Calculated properties

| formula | symmetry | system | functional | remark | result |
|---|---|---|---|---|---|
| Y2PdSb2 | P63mc | - | r²SCAN | - | G 40 GPa; E 103 GPa |
| SrMg5Al2 | Immm | - | r²SCAN | - | transport spin polarisation P_t (negative for minority spin) 0.00 %; ω_p,min over all directions 4.49 eV; maximum plasma frequency over all directions 4.57 eV; ρλ 18.3 10⁻¹⁶ Ω m²; best-axis resistivity scaling figure of merit ρ_0 × λ 18.1 10⁻¹⁶ Ω m²; ρλ along the worst axis 18.7 10⁻¹⁶ Ω m² |
| ScNiCu | Cmcm | - | phonons alone in r2SCAN, at 300 K | - | mean free path of conduction electrons at 300 K with the r2SCAN meta-GGA 6.3 nm |
| Ga3AlSe4 | P63mc | - | strained cells' stresses (r2SCAN+rVV10) | - | longitudinal modulus used as AMSET input 58 GPa |
| AgCd2AlS4 | I-42m | - | HSE | - | calculated minimum direct energy gap 2.49 eV; calculated density 4.32 g/cm³; decomposition energy (negative if stable) 0 meV atom⁻¹ |
| MgMnSiO4 | Imma | - | time-dependent r2SCAN | - | main EELS peak energy (TDDFT) 24.0 eV |
| Sr3Ge6O9N4 | P3 | - | HSE | - | calculated minimum direct energy gap 4.80 eV; calculated fundamental gap including spin–orbit effects 4.59 eV |
| Zn4TeSe3 | R3m | - | r²SCAN | - | phonon thermal conductivity κ_ph in the direction where it is highest, from the Boltzmann equation with r2SCAN at 300 K 12.35 W/(m K) |
| SrAlSiN3 | Cc | (110) surface | r²SCAN | may be polar | E_surf 1.62 J/m² |
| Zn2TeS | Cm | (1 1 -3) surface plane | r²SCAN | - | E_surf 0.36 J/m² |
| ZrAs | Fm-3m | - | r2SCAN with the coupling to phonons | - | γ (r2SCAN, with SOC correction if any) 4.57 mJ/(mol K²) |
| ScAsO3 | Pnma | - | r²SCAN | - | calculated density 4.68 g/cm³; decomposition energy (negative if stable) 80 meV atom⁻¹; cohesion energy 5.57 eV per atom |
| Gd3YO6 | R-3 | temperature: 300 | Boltzmann equation in the hybrid HSE06 | - | mean frequency-normalised phonon linewidth at 300 K from HSE06 Boltzmann transport 1.83 %; HSE06 BTE fraction of phonon thermal conductivity arising from intermode tunneling at 300 K 4.09 % |
| AcAs | Fm-3m | - | AMSET without the carriers' screening of phonons (r2SCAN's bands fitted to HSE06's, with spin-orbit coupling) | - | p-type carrier mobility at 600 K computed with AMSET 39 cm2/V·s; maximum p-type power factor at 600 K from AMSET 26.5 μW/(cm K²); Seebeck coefficient calculated with AMSET at 600 K and a hole concentration of 10¹⁹ cm⁻³ 278 uV/K; figure of merit zT at 600 K and optimal hole doping, using an assumed value of κ_l 0.66; AMSET hole mobility along the second-best axis at 600 K 39 cm2/V·s; inverse hole lifetime due to polar phonons in the impurity-free crystal at 600 K 133.5 per ps |
| Ag2AlBSe4 | I-4 | - | r2SCAN's bands fitted to HSE06's (with spin-orbit coupling) | - | energy gap E_g of the band structure used, at the HSE06+SOC level 2.40 eV |
| CaCdZn2S4 | I-42m | - | DD-RSH-CAM with spin-orbit coupling | - | calculated DD-RSH-CAM E_g(min. direct) − E_g(fundamental) 0.00 eV |